Simulation summary

We ran r²SCAN+rVV10 on AlMe3 adsorbed on fluorinated wurtzite ZnO(0001), with 5.6 bridging F per nm² (coverage 0.92 per nm², intact) (remark: not checked against measurements; the slab has an unscreened polarization field; counts from the monomer, though the vapour can be largely dimers; at best metastable, as a reacted form is lower in r2SCAN+rVV10; a bond of the surface opens) and found that its adsorption energy (negative if bound) is -2.03 eV.
We ran transition-state theory on r²SCAN+rVV10 on the reaction thiophene → C4H3S* + H* (by C-H scission) on clean W(110) surface (1.13 nm² supercell, gas pressure 10 Pa) (remark: this method missed its lab check on sticking probabilities; assumes that the H is carried off; with estimated vibrations) and found that its log10 of the net rate per site in s⁻¹, ignoring competing reactions (150 °C) is 3.5, its log10 of the net rate per site in s⁻¹, ignoring competing reactions (250 °C) is 4.3, its log10 of the net rate per site in s⁻¹, ignoring competing reactions (350 °C) is 4.4 and its log10 of the net rate per site in s⁻¹, ignoring competing reactions (450 °C) is 4.3.
We ran r²SCAN+rVV10 on a free-standing (112) film of 8 cation layers cut from tetragonal (P42/nmc) Hf0.5Zr0.5O2 (indexed on a 3.6 × 3.6 × 5.2 Å cell, Hf and Zr in alternate planes, with 1 × (3 O replaced by 2 N) on each face per 37 Å² cell) (remark: not checked against measurements; it may have no barrier to the lower form; only metastable) and found that its mean bond length of N bound to 3 cations (at the face with the lower vacuum level) is 2.13 Å, its mean Bader charge of N bound to 3 cations (at the face with the lower vacuum level) is -1.75 e, its mean bond length of O bound to 3 cations (at the face with the lower vacuum level) is 2.11 Å, its mean Bader charge of O bound to 3 cations (at the face with the lower vacuum level) is -1.32 e, its mean bond length of O bound to 4 cations (at the face with the lower vacuum level) is 2.25 Å and its mean Bader charge of O bound to 4 cations (at the face with the lower vacuum level) is -1.35 e.
When the B interstitial (Bᵢ) in monoclinic hafnium dioxide in P2₁/c, no. 14 (charge +2, spin 1/2, about C1 symmetry, nucleus: O with 1 B at 1.44 Å and 3 Hf at 2.20 to 2.31 Å, 1.44 Å from the atom with the most spin) is calculated with PBEsol on HSE06 geometries (remark: this charge is never the stable one; the sign means little, as η is near 1), the quadrupole coupling eQVzz/h of ¹⁷O is -3.38 MHz.
When a Cl atom (bonded to Ti, and to Al of the surface; Cl-Ti 2.66 Å, Cl-surface Al 2.30 Å) of intact adsorbed TiCl4 on amorphous Al2O3 with 7.2 F per nm² (coverage 0.90 per nm²) is calculated with r²SCAN+rVV10 (remark: one small patch, and a learned potential made the glass; the surface is metastable, as it has a lower form; partly dissociated, with a bond stretched by over 18%; a bond of the surface opens), the height above the adsorbate-free surface's top heavy atom is -1.1 Å.
We ran PBE0-D3(BJ)/SMD//B3LYP-D4 on the attack of aqueous HF₂⁻ on the SiGe cluster model GeH(GeH₃)(SiH₃)-GeH₃ with cleavage of the Ge–Ge bond (with 3 extra water molecules treated explicitly, 1 mol L⁻¹ etchant, direct pathway involving no adduct) (remark: this method missed its lab check; the change with temperature is unreliable; ωB97M-V's barriers for Ge and SiGe are far above those from measured etch rates) and found that its log10 of the Eyring rate per bond in s⁻¹ (80 °C, 1 mol/L of etchant) is -12.3.
When an O atom (bonded to 1 Ga and 3 Zn; 3.74 Å from the defect) at an O vacancy (charge +2; the missing O was bonded to 1 In, 1 Ga and 1 Zn; nearest metals In at 1.8 Å, Zn at 2.1 Å, Ga at 2.5 Å, Zn at 2.8 Å and Zn at 3.1 Å) in low-density non-crystalline InGaZnO₄ (mass density 5.24 g/cm³) is calculated with r2SCAN meta-GGA (remark: not checked against measurements; a learned potential made the glass; includes a lasting rearrangement of the glass; without the cell's charged background, about 0.2 eV higher per unit of positive charge; with the core hole its sign may differ), the initial-state O 1s binding-energy shift (relative to its element's mean in the defect-free film) is 0.14 eV and the initial-state O 1s binding-energy shift (relative to the same atom without the defect) is -0.11 eV.
When the gas-phase ion-pair formation e⁻ + GeI3 → GeI2⁺ + I⁻ + e⁻ is calculated with CCSD(T)//ωB97X-D3(BJ) (remark: not checked against measurements), the thermochemical threshold energy at 0 K is 6.98 eV.
When the reaction Ru(EtCp)(dmpd)* → Ru(cyclo[C(CHCH3)CHCHCHCH])(dmpd)* + H* on Ru(0001) precovered with 0.6 dmpd per nm² (1.59 nm² cell, dmpd: 2,4-dimethylpentadienyl) is calculated with harmonic transition-state theory on RPBE//rev-vdW-DF2 (remark: any barrier to entering the layer is left out; may be too fast, as any rise to the separated fragments isn't counted), the log10 of the reaction probability per collision from the gas (300 °C, if the layer doesn't block it) is -17.3.
We ran DD-RSH-CAM + a hydrogenic model with r²SCAN's band mass on the Li interstitial (Liᵢ) in gallium(III) arsenide (remark: a lower state may be missing; spin-orbit coupling matters here, and is left out; this method missed its lab check) and found that its transition level above valence band (+1/0) is 1.57 eV and its transition level below conduction band (+1/0) is 0.00 eV.
When the gas-phase dissociative electron attachment e⁻ + WO2(OH)(OtBu) → WO(OH)(OtBu)⁻ + O is calculated with B2GP-PLYP-D3(BJ)//ωB97X-D3(BJ) (remark: not checked against measurements), the thermochemical threshold energy at 0 K is 6.56 eV.
We ran r²SCAN+rVV10//rev-vdW-DF2 on Al₃Sc(111) slab with Al/Sc termination and a CN adsorbate layer (in-plane cell area 1.16 nm²) (remark: not checked against measurements; the surface itself rearranges) and found that its mean formation energy per adsorbate (0.9 per nm², against CH4(g), NH3(g) and H2(g)) is 2.09 eV and its mean formation energy per adsorbate (5.2 per nm², against CH4(g), NH3(g) and H2(g)) is 2.45 eV.